1. baddeleyite-type hafnium oxide, complex of barium substituting for hafnium and tin substituting for hafnium (BaHf–SnHf), charge -1, spin 1/2, about C1 symmetry, nucleus: Hf with 7 O at 1.98 to 2.34 Å, 2.23 Å from the atom with the most spin: PBEsol on HSE06 geometries (remark: the isotropic part lacks core polarization) A_iso(¹⁷⁷Hf) -15.6 MHz, ¹⁷⁷Hf dipolar HFC A_dip (A∥ = A_iso + 2A_dip) -0.43 MHz
2. HfSiO4 (hafnium silicate) (I41/amd), complex of phosphorus substituting for silicon and titanium substituting for hafnium (PSi–TiHf), charge -2, spin 1/2, about C1 symmetry, nucleus: Hf with 8 O at 2.10 to 2.30 Å, 3.65 Å from the atom with the most spin: PBEsol on HSE06 geometries (remark: hardly checked against measurements for such a metal; the isotropic part lacks core polarization) A_iso(¹⁷⁷Hf) 7.02 MHz, ¹⁷⁷Hf dipolar HFC A_dip (A∥ = A_iso + 2A_dip) 0.47 MHz
3. ordered Hf0.5Zr0.5O2 (Pc), complex of carbon substituting for oxygen and strontium substituting for hafnium (CO–SrHf), polar orthorhombic phase, Hf and Zr in alternate (001) planes, charge +1, spin 1/2, on the O site with 2 Hf and 2 Zr at a mean 2.19 Å, about C1 symmetry, nucleus: Hf with 6 O at 2.04 to 2.18 Å and 1 C at 2.36 Å, 2.36 Å from the atom with the most spin: PBEsol on HSE06 geometries (remark: this charge is never the stable one; the isotropic part lacks core polarization) A_iso(¹⁷⁷Hf) 5.00 MHz, ¹⁷⁷Hf dipolar HFC A_dip (A∥ = A_iso + 2A_dip) 3.87 MHz